{"formula": "the reaction cyclo[CCCH2CH2CCHCH2CH2]* + O* → cyclo[CCCH2CH2CCCH2CH2]* + OH* on Ir(100)", "xc": "r2SCAN+rVV10//rev-vdW-DF2", "remark": "not checked against measurements", "ΔrE for separately adsorbed species [eV]": -0.54}
{"formula": "breakdown of CCHCHC(O)CCHCHC already adsorbed on platinum (111) into CCHCHCO* and CCHCHC*", "xc": "optB88-vdW//rev-vdW-DF2", "remark": "not checked against measurements", "ΔrE for separately adsorbed species [eV]": -0.56}
{"formula": "amorphous Si2N2O with surface concentrations [NH2] = 1.7 nm⁻², [OH] = 3.4 nm⁻² and [NH] = 3.4 nm⁻²", "case": "etch step (*NH)(*O)SiF2 + HF(g) + NH3(g) → (*NH)SiF3 + *OH + NH3(g) (HF breaking the Si-O back bond, with NH3 as the proton's relay; once the site has reacted with 1 HF), at the Si that starts bonded to F at 1.58, F at 1.60, O at 1.62 and N at 1.68 Å, whose 1.62 Å bond breaks, 1.18 nm² cell", "xc": "HSE06-D3(BJ)//r2SCAN+rVV10", "remark": "not checked against measurements; its edge-sharing tetrahedra may be unusually reactive; one patch of a glass that a learned potential made; one site of one small amorphous model; the surface is metastable, as it has a lower form", "reaction energy from separated reactants to separated products [eV]": -0.40, "E(adsorbed products) − E(separated reactants) [eV]": -0.62}
{"formula": "reaction CoH* + H* → Co* + H2* on Co/Si-terminated CoSi2(110)", "xc": "rev-vdW-DF2", "remark": "this method puts whole depositions too far uphill", "ΔrE for separately adsorbed species [eV]": 0.00}
{"formula": "elementary step HCOOH* + Cl* ⟶ HCOO* + HCl* on Cl-precovered Ru(0001) at 5.9 Cl per nm²", "case": "1.02 nm² cell", "xc": "r2SCAN+rVV10//rev-vdW-DF2", "remark": "not checked against measurements", "ΔrE for separately adsorbed species [eV]": 0.28}
{"formula": "surface reaction SiCl2OCH(CH3)2* → CH3CH(CH3)O* + SiCl2* on C54 TiSi2(131) (Si/Ti termination, a < b < c setting)", "xc": "rev-vdW-DF2", "remark": "not checked against measurements", "ΔrE for separately adsorbed species [eV]": -0.62}
{"formula": "transfer of one H atom from adsorbed cyclo[C(CHCH2)CHCHCHCH] to the surface, giving cyclo[C(CHCH2)CCHCHCH]*, on the aluminum-terminated (100) facet of NiAl", "xc": "RPBE//rev-vdW-DF2", "remark": "not checked against measurements", "ΔrE for separately adsorbed species [eV]": 0.25}
{"formula": "the reaction Si3H8* → SiH3SiHSiH3* + H* on Ni/Si-terminated NiSi(111) precovered with 2.6 PF3 per nm²", "case": "1.16 nm² cell", "xc": "RPBE//rev-vdW-DF2", "remark": "not checked against measurements; an adsorbed state may be short-lived", "ΔrE for separately adsorbed species [eV]": -1.02}
{"formula": "the reaction N2* → 2 N* on Al/Ru-terminated RuAl(110)", "xc": "rev-vdW-DF2", "remark": "not checked against measurements", "ΔrE for separately adsorbed species [eV]": -0.89}
{"formula": "Cl-covered Ge(110)", "case": "reaction SiH3(g) + Cl* → SiH3Cl(g) (abstraction by a radical) at a surface Ge atom, 1.36 nm² cell", "xc": "RPBE//r2SCAN+rVV10", "remark": "not checked against measurements; includes the strain of a crowded layer", "reaction energy from separated reactants to separated products [eV]": -2.04, "reaction energy to the adsorbed product state, referenced to the separated reactants, before desorption [eV]": -1.86, "energy required to desorb the gaseous product [eV]": -0.18}
{"formula": "CH3CHCH3* → CH3CCH3* + H* on Al/Cu-terminated η2-CuAl(001) (axes b < c < a)", "xc": "r2SCAN+rVV10//rev-vdW-DF2", "remark": "not checked against measurements", "ΔrE for separately adsorbed species [eV]": 0.88}
{"formula": "Si(111), with one H on each top Si atom", "case": "etch step (*Si)SiI3 + I(g) → *Si• + SiI4(g) (I• breaking the last Si-Si back bond; once the site has reacted with 2 HI), 1.15 nm² cell", "xc": "r2SCAN+rVV10", "remark": "not checked against measurements; other bonds change too; without the halogen atom's spin-orbit coupling", "reaction energy from the separated reactants to the separated products [eV]": -1.58}
{"formula": "H abstraction from H2O* forming OH* and H* on Mo(110) functionalized with 2.3 acac per nm²", "case": "1.75 nm² cell, acac: acetylacetonate", "xc": "RPBE//rev-vdW-DF2", "remark": "not checked against measurements; the layer rearranges into a lower form than its reference; the layer has a lower arrangement that the search missed", "ΔrE for separately adsorbed species [eV]": -0.75}
{"formula": "the reaction HfNI3* → HfNI2* + I* on Hf/N-terminated HfN(100)", "xc": "rev-vdW-DF2", "remark": "this method puts whole depositions too far uphill", "ΔrE for separately adsorbed species [eV]": 0.21}
{"formula": "reaction OH* → H* + O* on Si-terminated tetragonal WSi2(112) precovered with 14.5 O per nm²", "case": "1.24 nm² cell", "xc": "RPBE//rev-vdW-DF2", "remark": "not checked against measurements; the surface itself rearranges; the layer rearranges into a higher form than its reference, and a lower one may exist; the layer rearranges into a lower form than its reference; the layer has a lower arrangement that the search missed; may include a further rebuilding of the surface", "ΔrE for separately adsorbed species [eV]": 0.15}
{"formula": "Si3H8* → SiH3SiH2SiH2* + H*, Co/Si-terminated CoSi(100), 0.6 iPr-dad nm⁻² precoverage", "case": "1.56 nm² cell, iPr-dad: 1,4-diisopropyl-1,4-diazabutadiene", "xc": "optB88-vdW//rev-vdW-DF2", "remark": "not checked against measurements; an adsorbate has partly split; an adsorbed state may be short-lived; it may split as it lands", "ΔrE for separately adsorbed species [eV]": -0.38}
{"formula": "the reaction AlH2(iPr-amd)* → AlH2* + iPr-amd* on Al-terminated Ni2Al3(10-11)", "case": "iPr-amd: N,N'-diisopropylacetamidinate", "xc": "RPBE//rev-vdW-DF2", "remark": "this method puts whole depositions too far uphill", "ΔrE for separately adsorbed species [eV]": -0.86}
{"formula": "breakdown of Rh(CH2CHCH2)2 already adsorbed on rhodium (100) into Rh(CH2CHCH2)* and CH2CHCH2*", "xc": "rev-vdW-DF2", "remark": "this method puts whole depositions too far uphill", "ΔrE for separately adsorbed species [eV]": -0.07}
{"formula": "SiH4* → SiH3* + H* on CsCl-type RuSi(110), Ru/Si termination, 6.2 CO per nm² precoverage", "case": "0.97 nm² cell", "xc": "RPBE//rev-vdW-DF2", "remark": "not checked against measurements; it may split as it lands", "ΔrE for separately adsorbed species [eV]": -0.25}
{"formula": "bare siloxane-terminated α-quartz SiO2(0001)", "case": "reaction SiH(NMe2)3 → SiH(NMe2)2* + NMe2* (dissociative adsorption), 1.44 nm² cell", "xc": "r2SCAN+rVV10", "remark": "not checked against measurements; another bond may react more easily; may be largely strain", "reaction energy ΔEr with respect to the isolated reactants [eV]": 2.94}
{"formula": "reaction SiH3CH3* → SiH2CH3* + H* on Si-terminated MnP-type RhSi(011) (axes b < a < c) precovered with 4.4 PF3 per nm²", "case": "1.58 nm² cell", "xc": "r2SCAN+rVV10//rev-vdW-DF2", "remark": "not checked against measurements", "ΔrE for separately adsorbed species [eV]": -0.80}
{"formula": "amorphous Si52N56H16 (a model of Si-rich SiN:H at 13 at.% H concentration)", "case": "reaction Si-H + HBr → Si-Br + H2 of one molecule with one Si-H bond, at one 1.48 Å bond picked as typical, with the attacked Si bonded to 1 H, 2 N and 1 Si, and the leaving H to 1 Si", "xc": "r2SCAN+rVV10", "remark": "this method missed its lab check on reaction energies; the glass is a bond-switching model", "reaction energy E_rxn (w.r.t. the isolated molecule and bare glass, by-product outgassed, negative if downhill) [eV]": -0.12}
{"formula": "SiHBr3* dissociation to SiHBr2* + Br* over Si-terminated HfSi(210) (lattice constants b < c < a)", "xc": "rev-vdW-DF2", "remark": "not checked against measurements", "ΔrE for separately adsorbed species [eV]": -0.95}
{"formula": "(0001)-oriented β-Si3N4 covered by NH2 and NH species at respective areal densities of 6.0 and 6.0 per nm²", "case": "etch step (*N)2TiF2 + HCl(g) → (*N)TiClF2 + *NH (HCl breaking the Ti-N back bond; once the site has reacted with 1 HF; Ti in place of the reacting Si atom; the site also has a dative bond to *NH2), 1.50 nm² cell", "xc": "HSE06-D3(BJ)//r2SCAN+rVV10", "remark": "not checked against measurements", "ΔE_rxn from isolated reactants to product [eV]": -1.28}
{"formula": "InN(000-1) with co-adsorbed H on surrounding sites", "case": "reaction CH3* + H* → CH4(g) (recombinative desorption) at two neighbouring top atoms (N-CH3 and N-H), H on three top atoms in four, 1.30 nm² cell", "xc": "HSE06-D3(BJ)//r2SCAN+rVV10", "remark": "not checked against measurements; its electronic state is in doubt", "reaction energy with products still adsorbed [eV]": 3.68, "energy required to desorb the gaseous product [eV]": 0.17}
{"formula": "elementary step SiBrI3* + * → SiI3* + Br* on Mo5Si3(110) with Si termination", "xc": "r2SCAN+rVV10//rev-vdW-DF2", "remark": "not checked against measurements", "ΔrE for separately adsorbed species [eV]": -0.35}
{"formula": "bare bixbyite In2O3(111) slab", "case": "etch step (*Cl)2(*O)2(*OH)InCl → the surface without it + InCl3(g) (InCl3 leaving; once the site has reacted with 3 HCl), 1.78 nm² cell", "xc": "RPBE//r2SCAN+rVV10", "remark": "not checked against measurements; other bonds change too", "reaction energy to separated products [eV]": 0.37, "E_des of the gaseous product [eV]": 1.26}
{"formula": "Al2SiO5 in non-crystalline form", "case": "reaction Si-O + H2 → Si-H + H-O of one molecule with one Si-O bond, mean over 3 typical bonds", "xc": "rev-vdW-DF2 on r2SCAN+rVV10 geometries", "remark": "the same calculation in r2SCAN+rVV10 missed its lab check on reaction energies; a learned potential made the glass; the search is unsure in glasses with a metal; at some sites the attacked bond doesn't fully break", "ΔEr with respect to the isolated gas molecule and the empty glass host (exothermic if < 0) [eV]": 1.44}
{"formula": "InGaZnO4 in non-crystalline form", "case": "reaction Zn-O + CH3OH → Zn-OCH3 + H-O of one molecule with one Zn-O bond, at one 1.97 Å bond picked for a low transition state, with the attacked Zn bonded to 4 O, and the leaving O to 2 Zn and 2 In at angles of 84°, 113° and 166° to the bond", "xc": "r2SCAN on r2SCAN+rVV10 geometries", "remark": "the same calculation in r2SCAN+rVV10 missed its lab check on reaction energies; a learned potential made the glass; other bonds change too; the search is unsure in glasses with a metal", "ΔEr with respect to the isolated gas molecule and the empty glass host (exothermic if < 0) [eV]": 0.98}
{"formula": "the reaction Mo(NH3)Cl5* → Mo(HCl)(NH2)Cl4* on Mo/N-terminated β-Mo2N(001)", "xc": "RPBE//rev-vdW-DF2", "remark": "this method puts whole depositions too far uphill", "ΔrE for separately adsorbed species [eV]": 1.19}
{"formula": "SiH2F2(ads) → SiH2F(ads) + F(ads) on Ti5Si3(0001) with mixed Si/Ti termination", "xc": "r2SCAN+rVV10//rev-vdW-DF2", "remark": "not checked against measurements; run without spin, with rev-vdW-DF2's change with spin added; the program warned about an electronic state", "ΔrE for separately adsorbed species [eV]": -1.01}
{"formula": "amorphous HfO2 surface with an F coverage of 6.7 nm⁻²", "case": "etch step *HfF4 + HF(g) → *HfF4-F + H (on 1 O), where F is shared with Hf (HF splitting its H-F bond), at a site where one Hf atom starts bonded to O at 1.96, O at 2.03, O at 2.03, F at 2.16, F at 2.18, F at 2.25, F at 2.43 Å, 1.19 nm² cell", "xc": "r2SCAN+rVV10", "remark": "not checked against measurements; one patch of a glass that a learned potential made; one site of one small amorphous model; other bonds change too; the product isn't quite the equation's; the surface is metastable, as it has a lower form", "reaction energy referenced to the separated reactants [eV]": -1.00}